{"compound": "Hf(0001) [P6_3/mmc] grown on TmTl(111) [Pm-3m]", "method": "r²SCAN+rVV10", "separation work [J/m2]": 2.73, "shortest film–substrate distance [Å]": 2.78, "V_CPD [eV]": 1.73}
{"compound": "Cmcm Pd3Te2(010) on F-43m ZnS(100), fit 2", "method": "r²SCAN+rVV10 with HSE06 band edges", "remark": "this method failed a lab check: a barrier's change between two metals on one substrate", "n-SBH [eV]": 1.78, "p-SBH [eV]": 1.63}
{"compound": "TaIr3(100) [Pm-3m] grown on ZrO2(001) [P4_2/nmc]", "method": "r²SCAN+rVV10", "shortest film–substrate distance [Å]": 1.94, "interfacial dipole shift [eV]": 0.217}
{"compound": "Fm-3m TaC(100) on Pnma PtGe(001)", "method": "r²SCAN+rVV10", "separation work [J/m2]": 1.64, "shortest film–substrate distance [Å]": 2.03, "V_CPD [eV]": -1.14}
{"compound": "AlGaN2(100) [Pmc2_1] [wurtzite (11-20)] contacted by RuO2(100) [P4_2/mnm]", "method": "r²SCAN+rVV10 with HSE06 band edges", "remark": "this method failed a lab check: a barrier's change between two metals on one substrate", "n-SBH [eV]": 2.73, "p-SBH [eV]": 1.66}
{"compound": "CdS(10-10) [P6_3mc] grown on SrCN2(11-20) [R-3m]", "method": "r²SCAN+rVV10", "separation work [J/m2]": 0.801, "shortest film–substrate distance [Å]": 2.22, "interfacial dipole shift [eV]": 1.73}
{"compound": "CaF2(111) [Fm-3m] grown on TiS3(001) [P2_1/m], lattice match 2", "method": "r²SCAN+rVV10", "separation work [J/m2]": 0.310, "shortest film–substrate distance [Å]": 3.09, "interfacial dipole shift [eV]": 0.126}
{"compound": "ZrCoNi2Be2", "space_group": "Cmmm", "method": "r2SCAN", "maximum magnetic moment on an individual atom [Bohr magnetons]": 0.94, "volume magnetization μ0M [T]": 0.00, "absolute value of the spin polarization at EF [%]": 0.00, "energy of the lowest non-ferromagnetic order relative to the ferromagnetic state [meV per magnetic atom]": -23.2}
{"compound": "β-(Al0.125Ga0.875)2O3/β-AlIn0.25Ga0.75O3 grown on β-(Al0.125Ga0.875)2O3(−201)", "method": "a dielectric-dependent hybrid + SOC", "conduction band step from β-(Al0.125Ga0.875)2O3 to β-AlIn0.25Ga0.75O3 [eV]": 0.449, "calculated energy gap of β-(Al0.125Ga0.875)2O3 [eV]": 5.31, "calculated energy gap of β-AlIn0.25Ga0.75O3 [eV]": 5.78}
{"compound": "TiO2(112) [I4_1/amd] deposited on SrSb2O6(10-12) [P-31m], lattice match 3", "method": "r²SCAN+rVV10 with HSE06 band edges", "valence band step from SrSb2O6 to TiO2 [eV]": 1.01, "conduction band step from SrSb2O6 to TiO2 [eV]": -0.255}
{"compound": "PbBrF(001) [P4/nmm] grown on AuI(001) [P4_2/ncm]", "method": "r²SCAN+rVV10", "separation work [J/m2]": 0.257, "shortest film–substrate distance [Å]": 3.94, "interfacial dipole shift [eV]": 0.412}
{"compound": "Ti-Ag-In compound Ti6AgIn", "space_group": "No. 38", "method": "r2SCAN", "magnetic moment per atom [Bohr magnetons per atom]": 0.00}